First-principles data

Task: estimate the r²SCAN result for RbZn2(BO3)Br2 (R32).
Answer: elastic constant (C11) 87.3 GPa, elastic constant (C12) 36.3 GPa, elastic constant (C13) 21.3 GPa, elastic constant (C33) 32.5 GPa, elastic constant (C44) 6.3 GPa and elastic constant (C14) 3.5 GPa